{"formula": "MgHg3Zn2S2Se4", "sg": "P1", "xc": "hybrid DFT (HSE06)", "formation energy [eV/atom]": -0.68}
{"formula": "LiNaAg2I4", "sg": "I-42m, no. 121", "xc": "DFT (r2SCAN)", "hole mass (harmonic mean over directions) [m_e]": 0.766, "highest zone-centre vibration of the computed cell [cm⁻¹]": 278.2, "energy of mixing from LiAg3I4 and LiNa3I4 in the I-42m structure [meV/atom]": 2.997}